gaseous WCl5(OiPr), name: pentachloro(isopropoxo)tungsten; ωB97X-D3(BJ); shortest W–Cl bond length (central atom to ligand) 2.281 angstrom; max. central atom-ligand distance d(W-Cl) 2.322 angstrom; W–O distance 1.793 angstrom; narrowest Cl–W–Cl angle 86 °; largest Cl–W–Cl bond angle 179 °; smallest angle subtended at tungsten by its chlorine and oxygen neighbours 85 °
Ru(OH)⁺ formation from gas-phase RuCl(OH) (e⁻ + RuCl(OH) → Ru(OH)⁺ + Cl + 2e⁻); CCSD(T)//ωB97X-D3(BJ) (remark: not checked against measurements); Eth (thermochemical, 0 K) 11.90 eV
low-density non-crystalline InGaZnO4 (mass density 5.53 g/cm³), O atom (bonded to 2 In and 1 Ga; 3.74 Å from the defect) at an O vacancy holding one H (charge +1; as H on metal; the missing O was bonded to 2 In and 1 Ga; nearest metals Ga at 2.0 Å, In at 2.1 Å, In at 2.7 Å, Ga at 3.0 Å and Zn at 3.3 Å); DFT-r2SCAN (remark: not checked against measurements; a learned potential made the glass; without the cell's charged background, about 0.2 eV higher per unit of positive charge; with the core hole its sign may differ); initial-state O 1s core-level binding energy shift relative to the O average in the defect-free film 0.08 eV; O 1s binding energy shift without final-state effects, relative to the same atom in the absence of the defect 0.14 eV
an isolated pair of neutral B and W atoms, lowest electronic state found, head-on collision, by centre-of-mass energy; scalar-relativistic MP2 (remark: not checked against measurements); apsis of the collision at 1000 eV 0.4151 angstrom; apsis of the collision at 3000 eV 0.271 angstrom
the reaction Rh(CH3NC(CH2)NCH3)(CO)2* → Rh(CO)2* + CH3NC(CH2)NCH3* on Si-terminated MnP-type RhSi(011) (axes b < a < c); rev-vdW-DF2 (remark: this method missed its lab check); forward barrier Ea,fwd, referenced to the adsorbed reactant 0.32 eV
Si(100)-(2×1), with one H on each dimer atom, reaction Si-H* + TiBr4 → Si-Br* + TiHBr3, 1.18 nm² cell; HSE06-D3(BJ)//r2SCAN+rVV10 with a ωB97M-V cluster correction (remark: not checked against measurements); ΔEr for forming the adsorbed products from the non-interacting reactants 0.12 eV; net reaction energy with reactants and products at infinite separation 0.66 eV; gaseous product desorption energy 0.54 eV
reaction MoH2Cp2(g) + 10 H2O2(g) → Mo(s) + 10 CO2(g) + 16 H2(g); CCSD(T) with measured sublimation enthalpies; ΔrH(298 K) -29.30 eV
wurtzite ZnO, F–N defect pair (F_O–N_O), charge +1, spin 1/2, about Cs symmetry, nucleus: Zn with 3 O at 1.95 to 1.97 Å and 1 N at 2.03 Å, 2.03 Å from the atom with the most spin, mean of 2 alike; DFT-HSE06 (remark: the isotropic part lacks core polarization); isotropic part of the zinc-67 hyperfine coupling -0.72 MHz; axial component (A∥ − A_iso)/2 of the ⁶⁷Zn hyperfine tensor 8.19 MHz
β-Si3N4(0001) with 6.0 NH2 and 6.0 NH per nm², band of the rock of NH2 bonded to Si (one mode per cell) at the reacting site after the step N-H* + SiH3(NiPr2) → N-SiH3* + HNiPr2, 1.5 nm² cell; DFT-PBEsol (remark: not checked against measurements; the product may have lower forms; less sure, as it couples to atoms that were held); IR intensity per cell from the dynamic dipole normal to the surface 0.3 km/mol
reaction Me-amd* → CH3NC(CH3)NCH2* + H* on Al/Ni-terminated NiAl(110), Me-amd: N,N'-dimethylacetamidinate; optB88-vdW//rev-vdW-DF2 (remark: not checked against measurements); ΔE_rxn (species adsorbed separately) 0.39 eV
BiZr (space group Cmcm, no. 63), relaxed using the r2SCAN functional, a the shortest axis and c the longest; r2SCAN + spin-orbit coupling; ballistic conductance per unit area across the (001) plane 0.185 ×10¹⁵ S/m²; ballistic conductance per unit area across the (100) plane 0.236 ×10¹⁵ S/m²; ballistic conductance per unit area across the (010) plane 0.180 ×10¹⁵ S/m²; ballistic conductance per unit area across the (110) plane 0.228 ×10¹⁵ S/m²; ballistic conductance per unit area across the (101) plane 0.232 ×10¹⁵ S/m²; ballistic conductance per unit area across the (011) plane 0.176 ×10¹⁵ S/m²
dissociation of gaseous GaCl(PH3)⁺ into Ga(PH3) and Cl⁺; ωB97M-V//ωB97X-D3(BJ) (remark: not checked against measurements); ΔE_diss(0 K) 9.35 eV
SiH4 adsorbed on bare RuAl(110), coverage 1.00 per nm², reacted: split into SiH2 (on Ru) and 2 × H (on Ru), 2 Si-H bonds opened; r2SCAN+rVV10; change in nonlocal dispersion energy on adsorption -0.26 eV
Cu2O(100) with 5.6 bridging OH per nm² (a model of copper's native oxide), reaction butanal → C4H7O* + H* (by C-H scission), 1.43 nm² cell, gas at 10 Pa; transition-state theory on rev-vdW-DF2//r2SCAN+rVV10 (remark: this method missed its lab check on sticking probabilities; with estimated vibrations); log10 of the rate constant from the adsorbed state in s⁻¹ at 250 °C -2.2
P_Al at the Σ5 (210)[001] STGB in L1₂ Al3Sc, most compressed Al substitutional site, solute coverage 1/1.12 nm⁻²; DFT-r2SCAN (remark: not checked against measurements); segregation energy relative to a substitutional site in bulk Al3Sc (negative = favorable segregation) 0.03 eV
gas-phase dissociative electron attachment e⁻ + Te(NMe2)2 → Te(NMe2)⁻ + NMe2; PBE0-D3(BJ)//ωB97X-D3(BJ) (remark: not checked against measurements); Eth (thermochemical, 0 K) 0.11 eV
F⁻ formation from gaseous ReF5 by electron-induced ion-pair dissociation, leaving ReF4⁺; PBE0-D3(BJ)//ωB97X-D3(BJ) (remark: not checked against measurements); Eth (thermochemical, 0 K) 10.50 eV
O-precovered Ru(0001) (11.8 O per nm²) with adsorbed CO2, surface cell area 1.02 nm²; optB88-vdW//rev-vdW-DF2 (remark: the same calculation in rev-vdW-DF2 missed its lab check on clean surfaces; it binds differently on the clean surface); adsorption energy relative to that on the clean surface (positive = destabilized) 0.16 eV
regular germanium-germanium bond near the interface of GeO2 on Ge(001), 1.1 Å into the Ge from interface 1, total charge 0, reaction: Ge-Ge + H2 → Ge-H + H-Ge; r2SCAN+rVV10 (remark: one path at one site in one model; the reactants have a lower arrangement; not checked against measurements); IS energy referenced to the separated reactants, neutral site and gas-phase H2 0.62 eV
N3≡Ga• dangling bond near the HfO2/GaN(0001) interface, 0.7 Å into the GaN from interface 1, the Ga face, (0001), of GaN against HfO2, total charge 0, reaction: Ga• + H2 → Ga-H + H; r2SCAN+rVV10 (remark: one path at one site in one model; the end was held apart, and is no minimum; the released atom ends up bonded, not free; not checked against measurements); energy of the final state with respect to the neutral dangling bond plus free H2 0.91 eV
isolated system of one neutral chlorine atom and one neutral molybdenum atom, sign convention: + for a positive Mo end, state: lowest found; scalar-relativistic r2SCAN; μ at 0.6 Å separation -0.12 D; μ at 0.7 Å separation 3.25 D; μ at 0.8 Å separation 1.16 D; μ at 0.9 Å separation 2.34 D; μ at 1 Å separation 1.27 D; μ at 1.1 Å separation -1.17 D
1,2,4-triazole adsorbed on bare Co(0001), adsorbed as the whole molecule, 1.19 per square nanometre; rev-vdW-DF2 (remark: the same calculation in r2SCAN+rVV10 missed its lab check); adsorbate binding energy Eb (more negative = stronger binding) -1.07 eV
gaseous BHMeCl, name: chloro(methyl)borane; CCSD(T)//ωB97X-D3(BJ) (remark: not checked against measurements; the ion is at best metastable); EA_adiab -0.26 eV; first VDE of the corresponding monoanion 0.44 eV
orthorhombic Pca2_1 Hf0.5Zr0.5O2:Al (6.25% of cation sites) with compensating vacancies on 1.56% and additional uncompensated vacancies on 1.56% of the O sites, stress-free, single Hf15Zr15Al2O62 special quasirandom structure, collective polarization reversal through the Pbcm intermediate with oxygen crossing the cation planes; HSE06 on r2SCAN+rVV10 geometries (remark: not checked against measurements); activation barrier for ferroelectric switching 170.9 meV per formula unit